Simulation summary

compound, symmetry, system, functional, result, expt.
LuB12, #225, no spin, r2SCAN+rVV10, ρ_calc 4.92 g/cc; E_coh 6.44 eV/atom; D(EF) 0.072 per eV per atom, LuB12 (Fm-3m): density = 4.866 g/cm³ (X-ray density)
KTl4Se2I, #140, -, r2SCAN+rVV10, elastic shear modulus 12 GPa; Young's modulus (Y) 31 GPa, -